DFT results

compound, case, theory, remark, result
adsorbate-free amorphous HfO2, "reaction RuCp2 → Ru(C5H5)* + C5H5* (RuCp2 = bis(cyclopentadienyl)ruthenium), A = 1.19 nm², P = 10 Pa", transition-state theory on ωB97M-V//r2SCAN+rVV10, "r2SCAN+rVV10 missed its lab check on sticking probabilities; an approximate top, which may be no true saddle; one patch of a glass that a learned potential made", "activation energy of the reaction from the adsorbed state, from the local Arrhenius slope at 250 °C 1.80 eV; decadic logarithm of the rate coefficient in s⁻¹ for reaction out of the adsorbed state at 250 °C -4.4; log10 kr (reverse reaction, kr in s⁻¹) at 250 °C -0.6; base-10 logarithm of the per-site forward rate in s⁻¹ at 250 °C, assuming no reverse reaction -6.0"
clean TiN(100), "reaction Ru(tmm)(CO)3 → Ru(tmm)(CO)2* + CO* (Ru(tmm)(CO)3 = tricarbonyl(trimethylenemethane)ruthenium) at a full inhibitor layer of p-toluidine (bound by toluidine → C7H8N* + ½ H2; 5.6 per nm²), less one molecule per cell,, A = 1.78 nm², P = 10 Pa", transition-state theory on rev-vdW-DF2//r2SCAN+rVV10, "not checked against measurements; from a constrained structure, not a true saddle; its electronic state is in doubt; with estimated vibrations", "activation energy of the reaction from the adsorbed state, from the local Arrhenius slope at 250 °C 5.02 eV; decadic logarithm of the rate coefficient in s⁻¹ for reaction out of the adsorbed state at 250 °C -37.1"